Computed values

glassy InGaZnO4, O atom (of a hydroxyl; neighbours Ga at 2.02 Å (which has 5 O), Ga at 2.08 Å (4 O), Zn at 2.10 Å (5 O); H at 0.971 Å; 0.97 Å from the defect) at an O vacancy holding two H (charge +2; as one H on metal and a hydroxyl; the missing O was bonded to 1 In and 2 Ga; nearest metals Ga at 1.9 Å, Ga at 2.1 Å, In at 2.3 Å, Zn at 2.9 Å and Zn at 3.1 Å) / LAK on r2SCAN geometries (remark: such values missed their lab check; a learned potential made the glass; includes a lasting rearrangement of the glass) / quadrupole coupling C_Q of ¹⁷O -6.35 MHz / field-gradient asymmetry η 0.28